1. La2Pd3PtZn4 (P-4m2): r2SCAN density of states at the Fermi energy 0.48 per eV per atom
2. MgRuSn (I4mm): r2SCAN density of states at the Fermi energy 0.091 per eV per atom
3. Pd3PtSr6 (P21/m): r2SCAN density of states at the Fermi energy 0.41 per eV per atom
4. Co2MoZn (Fm-3m): r2SCAN density of states at the Fermi energy 0.26 per eV per atom
5. Al3RhSc2 (R-3m): r2SCAN density of states at the Fermi energy 0.59 per eV per atom
6. Ge2In3Y3Zn (P-62m): r2SCAN density of states at the Fermi energy 0.36 per eV per atom
7. Na2PuS4Sn (P2/m): r2SCAN density of states at the Fermi energy 0.29 per eV per atom
8. Y2FeIn3 (P63/mmc): r2SCAN density of states at the Fermi energy 0.56 per eV per atom
9. NbRh6Zn5 (Cmmm): r2SCAN density of states at the Fermi energy 0.37 per eV per atom
10. Co2FeHf2 (Immm): r2SCAN density of states at the Fermi energy 0.78 per eV per atom
11. Au2Cu6Ge (P2/m): r2SCAN density of states at the Fermi energy 0.29 per eV per atom
12. Cr2NdSi2 (I4/mmm): r2SCAN density of states at the Fermi energy 0.42 per eV per atom
13. CrFe2NPt (P4/mmm): r2SCAN density of states at the Fermi energy 0.47 per eV per atom
14. CuFe4Zr (F-43m): r2SCAN density of states at the Fermi energy 0.40 per eV per atom
15. Ga2MgNi (Cmcm): r2SCAN density of states at the Fermi energy 0.33 per eV per atom
16. AsNdS (Pnma): r2SCAN density of states at the Fermi energy 0.005 per eV per atom